Simulation summary

3C-SiC (F-43m) at a substitutional Ga doping level of 7.6×10²⁰/cm³ (1.56% of Si sites), periodic dopants in charge state q = 0, undoped lattice parameters from r2SCAN, w/o SOC by r2SCAN (remark: the same calculation in HSE06 missed its lab check) → calculated energy gap change due to doping, between the band edges of host character -0.052 eV
Si3Ge (P-4m2) with Bi on 2.08% of the Ge sites (2.5×10²⁰ cm⁻³), ordered alloy, periodic array of neutral dopants, at the undoped r2SCAN lattice, no spin-orbit coupling by LAK on r²SCAN geometries (remark: the same calculation in HSE06 missed its lab check) → calculated energy gap change due to doping, between the band edges of host character -0.096 eV
InAs (F-43m) with B on 6.25% of the In sites (1.1×10²¹ cm⁻³), periodic array of neutral dopants, at the undoped r2SCAN+rVV10 lattice, no spin-orbit coupling by HSE06 on r²SCAN geometries (remark: this method missed its lab check) → calculated energy gap change due to doping, between the band edges of host character -0.195 eV
F-43m GaAs containing 6.9×10²⁰ cm⁻³ of Si_Ga defects (3.12% of Ga sites), periodic dopants in charge state q = 0, undoped lattice parameters from r2SCAN, w/o SOC by TASK on r²SCAN geometries (remark: the same calculation in HSE06 missed its lab check) → calculated energy gap change due to doping, between the band edges of host character -0.066 eV
ZnO (P63mc) with Al on 1.39% of the Zn sites (5.9×10²⁰ cm⁻³), periodic array of neutral dopants, at the undoped r2SCAN lattice, no spin-orbit coupling by r2SCAN (remark: the same calculation in HSE06 missed its lab check) → calculated energy gap change due to doping, between the band edges of host character 0.000 eV
4H polytype of SiC (P6₃mc) with phosphorus substituted for 2.78% of its carbon atoms (1.3×10²¹ dopants per cm³), r2SCAN cell dimensions of the dopant-free crystal, periodic neutral dopants, h site 4-fold coordinated by Si, local point group 3m, spin-orbit effects excluded by LAK on r²SCAN geometries (remark: the same calculation in HSE06 missed its lab check; another form is close in energy, and other methods may prefer it) → calculated energy gap change due to doping, between the band edges of host character -0.177 eV
GaN:Zn (P6₃mc) with [Zn] = 9.2×10²⁰ cm⁻³ (2.08% of Ga sites), periodic dopants in charge state q = 0, undoped lattice parameters from r2SCAN, w/o SOC by HSE06 on r²SCAN geometries (remark: this method missed its lab check) → calculated energy gap change due to doping, between the band edges of host character -0.101 eV
F-43m GaAs containing 6.9×10²⁰ cm⁻³ of Ge_Ga defects (3.12% of Ga sites), periodic dopants in charge state q = 0, undoped lattice parameters from r2SCAN, w/o SOC by HSE06 on r²SCAN geometries (remark: this method missed its lab check) → calculated energy gap change due to doping, between the band edges of host character -0.226 eV
GaAs (F-43m) with B on 6.25% of the Ga sites (1.4×10²¹ cm⁻³), periodic array of neutral dopants, at the undoped r2SCAN lattice, no spin-orbit coupling by HSE06 on r²SCAN geometries (remark: this method missed its lab check) → calculated energy gap change due to doping, between the band edges of host character -0.153 eV
O-doped GaN (P63mc, 2.78% of N sites substituted, 1.2×10²¹ cm⁻³), periodic dopants in charge state q = 0, undoped lattice parameters from r2SCAN, w/o SOC by HSE06 on r²SCAN geometries (remark: this method missed its lab check) → calculated energy gap change due to doping, between the band edges of host character -0.239 eV
hexagonal SiC (4H, P6₃mc) containing 7.6×10²⁰ Bi atoms/cm³ in place of 1.56% of the Si atoms, neutral dopants periodically arranged on quasi-cubic sites (4 C neighbors, symmetry 3m), undoped lattice constants from r2SCAN, SOC omitted by LAK on r²SCAN geometries (remark: not checked against measurements; another form is close in energy, and other methods may prefer it) → calculated energy gap change due to doping, between the band edges of host character -0.019 eV
SiGe (F-43m) with Bi on 3.7% of the Ge sites (8.7×10²⁰ cm⁻³), ordered alloy, periodic array of neutral dopants, at the undoped r2SCAN lattice, no spin-orbit coupling by TASK on r²SCAN geometries (remark: the same calculation in HSE06 missed its lab check) → calculated energy gap change due to doping, between the band edges of host character -0.093 eV
R3m InGaZnO₄ with 11.1% of the In atoms replaced by Ta (1.4×10²¹ cm⁻³), crystalline, Ga and Zn in distinct layers, ordered neutral dopants, lattice constants fixed at pristine r2SCAN values, SOC neglected by TASK on r²SCAN geometries (remark: the same calculation in HSE06 missed its lab check; its carriers are neither clearly free nor bound) → calculated energy gap change due to doping, between the band edges of host character -0.089 eV
fluorine-doped SnO₂ (space group P42/mnm) with 2.08% of the oxygen substituted (1.1×10²¹ dopant atoms/cm³), periodic dopants in charge state q = 0, undoped lattice parameters from r2SCAN, w/o SOC by TASK on r²SCAN geometries (remark: the same calculation in HSE06 missed its lab check) → calculated energy gap change due to doping, between the band edges of host character -0.066 eV
Ge (Fd-3m) doped with 1.85 at.% substitutional Al (8.1×10²⁰ cm⁻³), periodic dopants in the neutral charge state, undoped r2SCAN lattice vectors, spin-orbit effects omitted, bottom of the conduction band taken at L by r2SCAN (remark: the same calculation in HSE06 missed its lab check; the band edge that is followed isn't the host's outermost in this method) → calculated energy gap change due to doping, between the band edges of host character -0.011 eV
zinc-blende SiC (3C, F-43m) with 6.25% Te substitution on the Si sublattice (3.0×10²¹ dopants/cm³), periodic dopants in charge state q = 0, undoped lattice parameters from r2SCAN, w/o SOC by TASK on r²SCAN geometries (remark: the same calculation in HSE06 missed its lab check) → calculated energy gap change due to doping, between the band edges of host character -0.242 eV
In-doped ZnO (P63mc, 6.25% of Zn sites substituted, 2.6×10²¹ cm⁻³), periodic dopants in charge state q = 0, undoped lattice parameters from r2SCAN, w/o SOC by TASK on r²SCAN geometries (remark: the same calculation in HSE06 missed its lab check) → calculated energy gap change due to doping, between the band edges of host character -0.415 eV
Si₃Ge in the P-4m2 structure with 6.25% substitution of Ge by As (7.5×10²⁰ cm⁻³), ordered alloy phase, periodic dopants in the neutral charge state, undoped r2SCAN lattice vectors, spin-orbit effects omitted by HSE06 on r²SCAN geometries (remark: this method missed its lab check) → calculated energy gap change due to doping, between the band edges of host character -0.091 eV
ZnO (P63mc) with Ti on 6.25% of the Zn sites (2.6×10²¹ cm⁻³), periodic array of neutral dopants, at the undoped r2SCAN lattice, no spin-orbit coupling by LAK on r²SCAN geometries (remark: the same calculation in HSE06 missed its lab check; dopant states pin the Fermi level, so the carrier count is an estimate) → calculated energy gap change due to doping, between the band edges of host character 0.048 eV
Cd-doped GaAs (F-43m, 6.25% of Ga sites substituted, 1.4×10²¹ cm⁻³), periodic dopants in charge state q = 0, undoped lattice parameters from r2SCAN, w/o SOC by HSE06 on r²SCAN geometries (remark: this method missed its lab check) → calculated energy gap change due to doping, between the band edges of host character -0.057 eV
InAs (F-43m) with S on 3.7% of the As sites (6.6×10²⁰ cm⁻³), periodic array of neutral dopants, at the undoped r2SCAN+rVV10 lattice, no spin-orbit coupling by HSE06 on r²SCAN geometries (remark: this method missed its lab check) → calculated energy gap change due to doping, between the band edges of host character -0.088 eV
Lu-doped ZnO (P63mc, 2.78% of Zn sites substituted, 1.2×10²¹ cm⁻³), periodic dopants in charge state q = 0, undoped lattice parameters from r2SCAN, w/o SOC by TASK on r²SCAN geometries (remark: the same calculation in HSE06 missed its lab check) → calculated energy gap change due to doping, between the band edges of host character -0.017 eV
GaAs (F-43m) with Mg on 6.25% of the Ga sites (1.4×10²¹ cm⁻³), periodic array of neutral dopants, at the undoped r2SCAN lattice, no spin-orbit coupling by r2SCAN (remark: the same calculation in HSE06 missed its lab check) → calculated energy gap change due to doping, between the band edges of host character 0.095 eV
Si (Fd-3m) doped with 0.781 at.% substitutional Sn (3.9×10²⁰ cm⁻³), periodic dopants in charge state q = 0, undoped lattice parameters from r2SCAN, w/o SOC by TASK on r²SCAN geometries (remark: the same calculation in HSE06 missed its lab check) → calculated energy gap change due to doping, between the band edges of host character -0.023 eV
β-Ga₂O₃ (space group C2/m) doped with 1.6×10²¹ cm⁻³ Ce (4.17% substitution on the Ga sublattice), ordered array of neutral impurities, 6 nearest-neighbor O, pure host's r2SCAN lattice, local symmetry C_s, spin-orbit coupling neglected by HSE06 on r²SCAN geometries (remark: this method missed its lab check; other states lie between the host-like edges) → calculated energy gap change due to doping, between the band edges of host character 0.169 eV
2H-phase WS₂ (P63/mmc) with 6.25% substitution of Cl for S (dopant density 2.3×10²¹ cm⁻³), ordered uncharged dopants in a bulk layered crystal, r2SCAN+rVV10-optimized lattice of the undoped material, spin-orbit effects ignored by HSE06 on r²SCAN+rVV10 geometries (remark: this method missed its lab check) → calculated energy gap change due to doping, between the band edges of host character -0.238 eV
ZnO (P63mc) with I on 2.78% of the O sites (1.2×10²¹ cm⁻³), periodic array of neutral dopants, at the undoped r2SCAN lattice, no spin-orbit coupling by LAK on r²SCAN geometries (remark: the same calculation in HSE06 missed its lab check) → calculated energy gap change due to doping, between the band edges of host character 0.024 eV
Ga-doped InAs (F-43m, 6.25% of In sites substituted, 1.1×10²¹ cm⁻³), ordered doping with neutral centers, lattice parameters constrained to undoped r2SCAN+rVV10 values, excluding spin-orbit coupling by HSE06 on r²SCAN geometries (remark: this method missed its lab check) → calculated energy gap change due to doping, between the band edges of host character -0.046 eV
heavily fluorine-doped SnO₂ (P42/mnm) with 1.56% oxygen-site substitution (8.6×10²⁰ cm⁻³), periodic dopants in charge state q = 0, undoped lattice parameters from r2SCAN, w/o SOC by TASK on r²SCAN geometries (remark: the same calculation in HSE06 missed its lab check) → calculated energy gap change due to doping, between the band edges of host character -0.059 eV
R3m InGaZnO₄ with 25% of the In atoms replaced by Sc (3.1×10²¹ cm⁻³), crystalline, Ga and Zn in distinct layers, ordered neutral dopants, lattice constants fixed at pristine r2SCAN values, SOC neglected by r2SCAN (remark: the same calculation in HSE06 missed its lab check) → calculated energy gap change due to doping, between the band edges of host character 0.286 eV
4H-SiC (P63mc) with Ga on 1.56% of the C sites (7.6×10²⁰ cm⁻³), periodic array of neutral dopants, site beside 4 Si (hexagonal), at the undoped r2SCAN lattice, site symmetry 3m, no spin-orbit coupling by r2SCAN (remark: not checked against measurements; another form is close in energy, and other methods may prefer it) → calculated energy gap change due to doping, between the band edges of host character 0.127 eV
3C-SiC (F-43m) at a substitutional Bi doping level of 4.5×10²⁰/cm³ (0.926% of Si sites), periodic dopants in charge state q = 0, undoped lattice parameters from r2SCAN, w/o SOC by LAK on r²SCAN geometries (remark: the same calculation in HSE06 missed its lab check) → calculated energy gap change due to doping, between the band edges of host character -0.011 eV